Computed values

Task: estimate the WC result for PbTe (No. 194).
Answer: reflectance R at λ = 589 nm 62.87 %, real refractive index (589 nm) 4.688, optical constant k at λ = 589 nm 4.260, real refractive index (193 nm) 0.522 and optical constant k at λ = 193 nm 1.743
As measured, PbTe (Fm-3m) has a refractive index of 5.5 (at 10600 nm, 298 K).

Q: What does r2SCAN give for Ag$_6$ZnGa (No. 187)?
A: The reflectance R at λ = 589 nm is 82.18 %, the real refractive index (589 nm) is 0.903, the optical constant k at λ = 589 nm is 4.079 and the optical constant k at λ = 193 nm is 1.420.

Task: estimate the PBEsol result for GaNaTe₂ (P4̄m2) (cell parameters taken from AgGaTe₂).
Answer: reflectance R at λ = 589 nm 24.85 %, real refractive index (589 nm) 2.914, optical constant k at λ = 589 nm 0.435, real refractive index (193 nm) 1.602 and optical constant k at λ = 193 nm 2.375

Task: estimate the BEEF-vdW result for Fe$_5$Al$_3$ (No. 65) (+1.5% uniaxial strain parallel to [001]) (remark: doubtful).
Answer: reflectance R at λ = 589 nm 58.69 %, real refractive index (589 nm) 2.765, optical constant k at λ = 589 nm 3.550, real refractive index (193 nm) 1.914 and optical constant k at λ = 193 nm 1.885

Q: What does r2SCAN give for Mn₃AuN (P4̄m2) (ε_biax = -1.5% in the (110) plane)?
A: The reflectance R at λ = 589 nm is 46.27 %, the real refractive index (589 nm) is 2.686, the optical constant k at λ = 589 nm is 2.532, the real refractive index (193 nm) is 1.694 and the optical constant k at λ = 193 nm is 1.842.

Q: What does DSH give for MgAl$_2$O$_4$ spinel (No. 227)?
A: The reflectance R at λ = 589 nm is 5.089 %, the real refractive index (589 nm) is 1.583, the optical constant k at λ = 589 nm is 0.000, the real refractive index (193 nm) is 1.672 and the optical constant k at λ = 193 nm is 0.000.
In experiments on it, the refractive index is 1.71 (spinel, at 589 nm, natural gemstone).

Q: What does rVV10 give for NbIr (No. 51)?
A: The reflectance R at λ = 589 nm is 59.18 %, the real refractive index (589 nm) is 3.989, the optical constant k at λ = 589 nm is 3.768, the real refractive index (193 nm) is 1.010 and the optical constant k at λ = 193 nm is 2.634.

Q: What does r²SCAN+rVV10 give for TaMo$_2$O$_8$ (No. 164)?
A: The reflectance R at λ = 589 nm is 5.259 %, the real refractive index (589 nm) is 1.544, the real refractive index (193 nm) is 1.954 and the optical constant k at λ = 193 nm is 1.153.

Task: estimate the HSE06+BSE result for ordered Be$_3$Cd$_{0.5}$Hg$_{0.5}$S$_4$ (No. 216).
Answer: reflectance R at λ = 589 nm 18.41 % and real refractive index (589 nm) 2.503

Q: What does HSE06 give for K$_2$H$_4$CoSe$_2$O$_{10}$ (No. 2)?
A: The reflectance R at λ = 589 nm is 5.828 %, the real refractive index (589 nm) is 1.637, the optical constant k at λ = 589 nm is 0.000, the real refractive index (193 nm) is 1.863 and the optical constant k at λ = 193 nm is 0.109.

Q: What does PBEsol give for Hg$_3$BiI$_3$ (No. 6) (-1.5% uniaxial strain parallel to [010])?
A: The reflectance R at λ = 589 nm is 35.17 %, the real refractive index (589 nm) is 3.233, the optical constant k at λ = 589 nm is 1.425, the real refractive index (193 nm) is 1.470 and the optical constant k at λ = 193 nm is 1.719.

Q: What does PBEsol give for Nb$_2$Co$_3$Zn$_2$ (No. 166) (ferromagnetic (10$\bar{1}$0) planes stacked antiferromagnetically)?
A: The reflectance R at λ = 589 nm is 51.70 %, the real refractive index (589 nm) is 4.023, the optical constant k at λ = 589 nm is 2.844, the real refractive index (193 nm) is 1.102 and the optical constant k at λ = 193 nm is 2.429.

Q: What does v2-sregTM give for Zr$_2$Ta$_2$NbFe (No. 12)?
A: The reflectance R at λ = 589 nm is 65.81 %, the real refractive index (589 nm) is 3.502, the optical constant k at λ = 589 nm is 4.550, the real refractive index (193 nm) is 1.280 and the optical constant k at λ = 193 nm is 2.542.

Q: What does PBEsol give for BaIrPb (P4/nmm) (at 8 GPa)?
A: The reflectance R at λ = 589 nm is 48.86 %, the real refractive index (589 nm) is 3.009, the optical constant k at λ = 589 nm is 2.732 and the real refractive index (193 nm) is 1.743.

Q: What does v2-sregTM give for Nb4W5Mo (P4/mmm)?
A: The reflectance R at λ = 589 nm is 56.45 %, the real refractive index (589 nm) is 3.345, the optical constant k at λ = 589 nm is 3.442, the real refractive index (193 nm) is 1.030 and the optical constant k at λ = 193 nm is 3.079.

Q: What does r2SCAN give for ordered Ba$_{1.5}$Sr$_{0.5}$NiSbO$_6$ (No. 115) (at the lattice parameters of Ba$_3$SrNi$_2$Bi$_2$O$_{12}$) (remark: doubtful: two programs disagree under PBEsol)?
A: The reflectance R at λ = 589 nm is 9.163 %.

Q: What does PBEsol give for FeAs (No. 109)?
A: The reflectance R at λ = 589 nm is 47.64 %, the real refractive index (589 nm) is 2.627, the real refractive index (193 nm) is 1.324 and the optical constant k at λ = 193 nm is 2.717.

Task: estimate the PBEsol result for Ag$_2$MnSeO$_6$ (No. 146) (at the lattice parameters of Ag$_2$MnTeO$_6$).
Answer: reflectance R at λ = 589 nm 33.88 %, real refractive index (589 nm) 2.985, optical constant k at λ = 589 nm 1.476, real refractive index (193 nm) 1.933 and optical constant k at λ = 193 nm 0.992

Task: estimate the r2SCAN result for ZrNbCN (No. 51) (+0.5% biaxial strain parallel to (001)).
Answer: reflectance R at λ = 589 nm 41.09 %, real refractive index (589 nm) 2.370, optical constant k at λ = 589 nm 2.176, real refractive index (193 nm) 2.310 and optical constant k at λ = 193 nm 2.312

Q: What does PBEsol give for MgNiGaO4 (Imma)?
A: The reflectance R at λ = 589 nm is 20.01 %, the real refractive index (589 nm) is 2.252, the optical constant k at λ = 589 nm is 0.828, the real refractive index (193 nm) is 1.376 and the optical constant k at λ = 193 nm is 0.624.

Q: What does r2SCAN give for CuVO$_3$ (No. 204) (-0.8% biaxial strain parallel to (111))?
A: The reflectance R at λ = 589 nm is 34.30 %, the real refractive index (589 nm) is 1.500, the optical constant k at λ = 589 nm is 1.698, the real refractive index (193 nm) is 1.554 and the optical constant k at λ = 193 nm is 1.161.

Task: estimate the PBEsol result for Nb (No. 229) (under biaxial strain of +1.6% in the (110) plane, other dimensions fixed).
Answer: reflectance R at λ = 589 nm 54.12 %, optical constant k at λ = 589 nm 3.186, real refractive index (193 nm) 0.717 and optical constant k at λ = 193 nm 2.582
Experiment gives unstrained Nb (Im-3m) a refractive index of 2.93 (at 551 nm).

Task: estimate the PBEsol result for Mo$_4$SiC$_2$P (No. 187).
Answer: reflectance R at λ = 589 nm 65.94 %, real refractive index (589 nm) 2.462, real refractive index (193 nm) 2.197 and optical constant k at λ = 193 nm 2.702

Task: estimate the LDA result for ordered Tl$_2$Cd$_{0.5}$Hg$_{0.5}$Te$_2$ (No. 10).
Answer: reflectance R at λ = 589 nm 51.21 %, real refractive index (589 nm) 4.611, real refractive index (193 nm) 0.909 and optical constant k at λ = 193 nm 1.725